First-principles data

r2SCAN+SOC predicts that the hexagonal ZrNbW₂N₄ (112̄0) surface in P6̄m2 (4.4 Å thick layer) (remark: doubtful: it includes the strain energy of another functional's geometry) has a γ_surf of 2.06 J m⁻².
PET-OMat-S (machine-learned potential) gives the hexagonal dilithium sulfide (112̄0) surface in P6₃/mmc (7.8 Å thick layer) a γ_surf of 0.43 J m⁻².
HSE06 gives Al2PAs in P21/m a directionally averaged hole effective mass (harmonic mean) of 0.212 mₑ.
MACE-MPA-0 (machine-learned potential) predicts that YNi4GaAl2 in R-3m has a volume of 14.7 Å^3/atom.
HSE12+SOC predicts that a (112̄0) slab of LaYO₂ (approximately 13 Å thick, indexed in the ordered unit cell, with Lu on the outermost La sites) has an electron work function of 2.36 eV.
HSE06 predicts that the (11-20) surface of LiBaInCl6 in P312 (6.6 Å film) has a theoretical minimum direct energy gap of 4.673 eV.
TPSS predicts that a neutral Hᵢ center in tetragonal NbVCu₂Ge₄ in P4mm (32-site supercell, all Δμ = 0 relative to the elemental phases) (remark: doubtful: it includes the strain energy of another functional's geometry) has a formation energy E_f of 0.78 eV.
r²SCAN predicts that a Hf_Ti center (14-fold site) in tetragonal Ti₃Ru in P4/mmm (1 of 24 replaced) has a substitution energy of 0.16 eV.
GGA-PBEsol predicts that trigonal Al₂InB₃P₃Sb₃ in P31m has a volume of 20.0 Å^3/atom.
r2SCAN-L gives the cubic Ir₂ZnAl (110) surface in Fm3̄m (10.6 Å thick layer) (remark: doubtful) a mean density of states in a window of roughly ±0.2 eV centred on E_F of 0.468 states/eV per atom.
optB86b-vdW gives orthorhombic Ni₂Pd₂Cu in Cmcm a mean density of states in a window of roughly ±0.4 eV centred on E_F of 1.319 states/eV per atom, a spin polarization near the Fermi level of -47.42 % and a maximum local spin moment of 0.734 μB.
GW (G0W0@HSE06) predicts that a B_Si center (site 1 of 2) in two-layer pseudowollastonite (monocalcium silicate) in C2/c (1 of 6 replaced) (remark: doubtful) has a theoretical max. energy gap near E_F of 4.551 eV.
GGA-PBEsol gives the trigonal CdCo₂F₆ (101̄0) surface in P3̄1m (4.5 Å thick layer) a maximum local spin moment of 2.440 μB.
GGA-PBEsol gives tetragonal TaCoAl₂ in P4/mmm a theoretical energy gap of 0.00 eV.
HSE06 gives the tetragonal Nb₆MoRu (100) surface in I4/mmm (4.5 Å thick layer) a theoretical energy gap of 0.00 eV.
r²SCAN predicts that a neutral V_Te center (site 3 of 3) in monoclinic Pd₃AuTe₈ in C2/m (periodic cell with 36 atoms) has a mean density of states in a window of roughly ±0.4 eV centred on E_F of 0.479 states/eV per atom.